Calculated properties

Crystal, System, Method, Remark, Result
"RuCp2 adsorbed on AlN(10-10), with one F on each top Al and one H on each top N", "undissociated, 1.08 molecules/nm²", HSE06-D3//r2SCAN+rVV10, not checked against measurements, "adsorption energy, defined as E(adsorbate/surface) − E(surface) − E(free adsorbate) -0.61 eV"
baddeleyite (zirconium oxide), "N on the O site adjacent to Mg on the Zr site, charge +2, spin 1/2, on the O site with 3 Zr at a mean 2.09 Å, about C1 symmetry, nucleus: Zr with 6 O at 2.00 to 2.30 Å and 1 N at 2.63 Å, 2.63 Å from the atom with the most spin", HSE06, the isotropic part lacks core polarization, axial hyperfine parameter b of ⁹¹Zr (defined by A∥ = a + 2b) -2.94 MHz